HSE06@PBE run on cubic BN(110) surface, 9.0 Å slab finished: electron affinity = 3.80 eV; vs measured: BN (cubic, F-43m): electron affinity = -0.3 eV
PBEsol run on rock-salt MgO(110) surface, 4.5 Å slab finished: electron affinity = 3.16 eV; vs measured: MgO (Fm-3m): electron affinity = 1 eV
PBE run on Mg2SnZn3S3Se3 (space group P31m), (10-10) surface, 18.1 Å film finished: electron affinity = 3.50 eV
r²SCAN+D4 run on wurtzite HgTe(10-10) surface, 8.0 Å slab finished: electron affinity = 4.11 eV; vs measured: HgTe (F-43m): electron affinity = 5.5 eV
PBE run on SiS2, (110)-oriented film, thickness of about 14 Å, with substitution of the outermost S by Te finished: electron affinity = 4.12 eV
HSE06@PBE run on WSeTe (space group P-3m1), ultrathin sheet, 2-layer slab (remark: doubtful) finished: electron affinity = 4.11 eV
PBE0@PBE run on ordered Si0.5Ge0.5(100) surface (space group C2/m), H-capped slab of thickness 12.8 Å finished: electron affinity = 3.09 eV
PBE+SOC run on ZrSe2, ultrathin sheet finished: electron affinity = 5.12 eV